First-principles data

## N2O(ads) on bare β-phase Ga2O3(010), not dissociated, surface concentration 0.73E14 cm-2
r²SCAN+rVV10 results
remark: the surface is metastable, as it has a lower form
adsorption energy (negative if bound): -0.70 eV

## NH adsorbate on a clean CoSi2(111) substrate ending in a Si/Co/Si trilayer, not dissociated, surface concentration 0.91E14 cm-2
RPBE results
remark: not checked against measurements; a bond of the surface opens
adsorption energy (negative if bound): -4.23 eV

## AlMe2(OiPr) adsorbed on a free monolayer of h-BN, not dissociated, surface concentration 0.74E14 cm-2
HSE06-D3//r²SCAN+rVV10 results
remark: not checked against measurements; counts from the monomer, though the vapour can be largely dimers
adsorption energy (negative if bound): -0.69 eV

## HF on a-Si3N4 with 4.3 F and 4.3 NH per nm², not dissociated, surface concentration 0.86E14 cm-2
CCSD(T)-corrected RPA+rSE//r²SCAN+rVV10 results
remark: not checked against measurements; one small patch, and a learned potential made the glass; the surface is metastable, as it has a lower form
adsorption energy (negative if bound): -0.50 eV

## CrCp2 adsorbed on hydroxylated α-Al2O3(0001), with 15.3 bridging OH per nm², not dissociated, surface concentration 0.73E14 cm-2
RPBE-D3//r²SCAN+rVV10 results
remark: not checked against measurements
adsorption energy (negative if bound): -0.82 eV

## HBr on the bare (101) surface of anatase TiO2, not dissociated, surface concentration 0.86E14 cm-2
RPBE-D3//r²SCAN+rVV10 results
remark: not checked against measurements; at best metastable, as a reacted form is lower in r2SCAN+rVV10
adsorption energy (negative if bound): -0.32 eV

## clean GaN(10-10) with adsorbed CF2, not dissociated, surface concentration 1.01E14 cm-2
ωB97M-V//r²SCAN+rVV10 results
remark: not checked against measurements; a bond of the surface opens
adsorption energy (negative if bound): -2.42 eV

## BuOH adsorbed on W(110), with half a layer of O in threefold hollows (2×1), not dissociated, surface concentration 0.88E14 cm-2
r²SCAN+rVV10 results
remark: not checked against measurements
adsorption energy (negative if bound): -1.20 eV